hydroxyl-terminated α-Al2O3(0001) at a bridging OH coverage of 15.3 nm⁻², Al atom (in CH3Al; bonded to C, and to 3 O of the surface) of the adsorbed product of the step O-H* + O-AlMe2* → (O)2AlMe* + CH4 (earlier: AlMe3 monomer binds at O-H and loses Me as CH4), surface coverage 0.73 nm⁻² by r2SCAN ΔSCF on r2SCAN+rVV10 geometries (remark: its lab check passed, but had no case like this; the product may have lower forms) => Al 2p3/2 binding energy shift relative to the substrate peak -0.13 eV, Al 2p3/2 XPS shift due to initial-state effects, measured from the substrate's own peak -0.46 eV, relaxation contribution to the Al 2p3/2 chemical shift with respect to the substrate peak 0.33 eV